DFT results

crystal & symmetry & system & functional & remark & result \\
\hline
epsilon-tantalum mononitride & P-62m, #189 & under biaxial strain of +1.5% in the (10-10) plane & DFT (LDA) & - & average DOS within approximately ±0.2 eV of the Fermi level 0.107 states/eV per atom \\
orthorhombic SnCo$_{2}$Ag & Pmm2, #25 & - & DFT-PBEsol & - & atomic volume 14 Å^3/atom \\
rhombohedral NdBa$_{2}$SbO$_{6}$ & R-3, #148 & under uniaxial strain of -1.2% in the [0001] direction & DFT-PBEsol & doubtful & calculated band gap E$_{g}$ 0.5 eV \\
tetragonal indium(III) antimonide & P4/mmm, #123 & - & optB88-vdW & doubtful & mean magnitude of the group velocity on the Fermi surface 8.798 10⁵ m/s \\